Computed values

crystal & case & theory & remark & Δ$_r$H(298 K) [eV] \\
\hline
reaction RhH(PF$_3$)$_4$(g) + 1/4 O$_2$(g) → Rh(cr) + 4 PF$_3$(g) + 1/2 H$_2$O(g) & - & ωB97M(2) with measured sublimation enthalpies & the same calculation in ωB97M-V missed its lab check & 0.89 \\
reaction WOF$_4$(g) + 3 H$_2$(g) → W(s) + H$_2$O(g) + 4 HF(g) & - & ωB97M-V with measured sublimation enthalpies & this method missed its lab check & 1.20 \\
the reaction MoCp(CO)2(NO)(g) + 1/9 NH3(g) → Mo(s) + 5/6 CpH(g) + 17/6 CO(g) + 5/9 N2(g) + 1/6 H2O(g) & - & ωB97M-V with measured sublimation enthalpies & this method missed its lab check & -0.92 \\
the reaction TiCpCl3(g) + 7/2 SiH2Cl2(g) → TiSi2(s) + 3/2 SiCl2(g) + 5/2 C2H2(g) + 7 HCl(g) & - & ωB97M-V with measured sublimation enthalpies and rev-vdW-DF2's formation energy of the solid & this method missed its lab check & 12.09 \\
reaction Sc(Me-amd)Cp2(g) + 1/3 Si3H8(g) → ScSi(s) + 2 CpH(g) + C2H4(g) + 2 HCN(g) + 11/6 H2(g) & Me-amd: N,N'-dimethylacetamidinate & ωB97M-V with measured sublimation enthalpies and rev-vdW-DF2's formation energy of the solid & this method missed its lab check & 5.61 \\
the reaction Ni(acac)2(g) + CH3CH2OH(g) → Ni(s) + 2 Hacac(g) + CH2CHOH(g) & Hacac: acetylacetone (enol), acac: acetylacetonate & ωB97M(2) with measured sublimation enthalpies & the same calculation in ωB97M-V missed its lab check & 1.30 \\
reaction 1/2 [NiCl2]2(g) + 5/2 SiH4(g) → NiSi2(s) + 1/2 SiCl4(g) + 5 H2(g) & - & ωB97M-V with measured sublimation enthalpies and rev-vdW-DF2's formation energy of the solid & this method missed its lab check & -3.52 \\
reaction Cu(hfac)(vtms)(g) + 7/2 N2O(g) → Cu(s) + vtms(g) + 5/4 CF4(g) + 7/4 CO2(g) + 2 CO(g) + 7/2 N2(g) + HF(g) & hfac: hexafluoroacetylacetonate, vtms: vinyltrimethylsilane, SiC5H12 & CCSD(T) with measured sublimation enthalpies & - & -10.55 \\